According to r2SCAN with HSE06 band edges, Zr on Sc's site in Sc2WO6 (space group P42/mnm) (remark: further charges may be stable) has an E(+1/0) - E_VBM of 3.17 eV and an E_CBM - E(+1/0) of 0.77 eV.
At the r2SCAN+rVV10 level, a (1 1 1)-oriented orthorhombic AsHgS₃Tl surface (space group Cmce, no. 64) (terminated by S (out of TlS), with Hg, S, As (out of AsS), S (out of AsS), As (out of AsS), S, Hg, S (out of AsS), Tl, Tl (out of TlS) and S beneath) shows a surface relaxation Δz of the outer S atoms (relative to the slab center, outward positive) of 0.02 angstrom.
At the r2SCAN level, a (101̄0)-oriented hexagonal Ag₅Ba surface (space group P6/mmm, no. 191) (terminated by half a layer of Ag, with 2 Ag beneath and, on the other side, terminated by half a layer of Ag, with BaAg beneath) shows a γ_avg of 0.76 J m⁻² and an average of the principal surface stresses (mean of both faces, tension positive) of 0.5 N/m.
At the HSE06 level, the Cr–In complex (Crᵢ–In_Si) in c-Si shows an Eb ((In_Si–Crᵢ)• from In_Si× + Crᵢ•, positive if bound) of 0.75 eV and an Eb ((In_Si–Crᵢ)× from In_Si′ + Crᵢ•, positive if bound) of 0.55 eV.